Computed values

CsMgI3 (P6_3/mmc)
functional: r2SCAN+U
ρ: 4.25 g/cc
E_hull (compound itself excluded from the hull): -8 meV/atom

Ba2Nb5O9 (P4/mmm)
functional: r²SCAN
ρ: 6.86 g/cc
E_hull (compound itself excluded from the hull): -11 meV/atom
atomization energy per atom: 6.68 eV/atom
DOS at EF: 0.14 per eV per atom

Ba9Y2Si6O24 (R-3)
functional: r2SCAN+rVV10
ρ: 5.13 g/cc
E_hull (compound itself excluded from the hull): 9 meV/atom
atomization energy per atom: 6.46 eV/atom

Li2CaSiSe4 (I-42m)
functional: r2SCAN+rVV10
ρ: 3.73 g/cc
E_hull (compound itself excluded from the hull): 7 meV/atom
atomization energy per atom: 3.96 eV/atom

Ni5Zn3 (Cmmm)
functional: r²SCAN
ρ: 9.00 g/cc
E_hull (compound itself excluded from the hull): 29 meV/atom
atomization energy per atom: 3.60 eV/atom
DOS at EF: 0.66 per eV per atom

MnVO4 (Imma)
functional: r2SCAN+U
ρ: 4.46 g/cc
E_hull (compound itself excluded from the hull): 5 meV/atom

Mn6SiB2 (Immm)
functional: r²SCAN
ρ: 6.66 g/cc
E_hull (compound itself excluded from the hull): 84 meV/atom
atomization energy per atom: 4.29 eV/atom
DOS at EF: 0.43 per eV per atom

BaCa2P2 (P-3m1)
functional: r2SCAN+rVV10
ρ: 3.04 g/cc
E_hull (compound itself excluded from the hull): -37 meV/atom
atomization energy per atom: 4.11 eV/atom